F-dosed clean W(110), 14.2 F atoms/nm², one impact of a neutral 25 eV Ar atom, incident along the normal, aimed at a point 0.1 Å from the middle of the widest gap between the top atoms, on a line that passes 1.92 Å from F 1.6 Å above the top and 1.74 Å from F 1.2 Å above the top, slab at 0 K by RPBE on r²SCAN geometries (remark: not checked against measurements; one trajectory, not a mean) → residual energy change ΔE (relaxed slab and departed species at rest minus unperturbed slab and free projectile) 0.51 eV
the reaction Pt(CO)* → Pt* + CO* on Si-terminated PtSi(011) (axes b < a < c) precovered with 12.7 Pt per nm², 1.58 nm² cell by optB88-vdW//rev-vdW-DF2 (remark: the same calculation in rev-vdW-DF2 missed its lab check on clean surfaces' barriers; the layer has a lower arrangement that the search missed; the barrier may be too high, as the path starts above the reactants' lowest state; the surface itself rearranges; counts from the reactant's rearranged layer; the top may be too high, as its layer is in a higher form than the reactant's; the layer is metastable) → change in apparent activation energy relative to the clean surface, both measured from the gas phase -0.77 eV